According to r2SCAN, rhombohedral Ta3C2S (space group No. 160) has a shear modulus of 158 GPa and a Young's modulus of 396 GPa.